Calculated properties

(11-3) Y3Rh2Sb3 surface (space group P2_1/m, No. 11); r2SCAN; E_vac − E_F 3.81 eV
Sr2Ca2Fe6Ru2GeSi7 (space group P4mm); r2SCAN; V/N 17.2 Å³/atom
TiTa2VCr5 (space group P-3m1); r2SCAN; density 9.69 g/cm3; formation energy with respect to competing phases 39 meV/atom; atomisation energy per atom 4.74 eV atom⁻¹; density of states at the Fermi level 0.49 per eV per atom
CoSnF7 (space group P2_1/c, No. 14); HSE06+D3; max. atomic moment 3.01 μB; magnetisation μ_0M 0.00 T; min(E_non-FM) − E_FM -3 meV per magnetic atom
LiCr2Re2F15 (space group P6_322, No. 182); r2SCAN+U; shear modulus 25 GPa; Young's modulus 59 GPa
Cu3Sn2O5 (space group P4/nmm, No. 129); r2SCAN+rVV10; density 6.61 g/cm3; formation energy with respect to competing phases 333 meV/atom; atomisation energy per atom 4.36 eV atom⁻¹
SrPtAs2O5 (space group P2_1/c, No. 14); r2SCAN; calculated direct band gap 2.72 eV
GaRhF6 (space group P21/c); r2SCAN; V/N 11.6 Å³/atom
Be2As2O7 (space group P-1, No. 2); DD-r2SCANH with spin-orbit coupling; DD-r²SCANH E_g(min. direct) − E_g(fundamental) 0.21 eV
(01-11) Bi2UO6 surface (space group P-3m1, No. 164); r2SCAN; ionization energy 6.14 eV
(111) MnTiN2 surface (space group P2/c, No. 13); r2SCAN; E_surf 1.06 J/m^2
GdZn3O4 (space group P-3m1, No. 164); r2SCAN; V/N 13.1 Å³/atom
La2Mg3Ge3 (space group C2/m, No. 12); r2SCAN; density 4.88 g/cm3; formation energy with respect to competing phases 6 meV/atom; atomisation energy per atom 3.78 eV atom⁻¹; density of states at the Fermi level 0.11 per eV per atom
MnMoTeO6 (space group P2_12_12, No. 18); r2SCAN; max. atomic moment 4.15 μB; magnetisation μ_0M 0.00 T; min(E_non-FM) − E_FM -17 meV per magnetic atom
BeAlBON2 (space group R3m); r2SCAN; shear modulus 248 GPa; Young's modulus 575 GPa
BiV3O6 (space group C2/m, No. 12); r2SCAN+U+rVV10; total magnetic moment per atom 0.00 μB per atom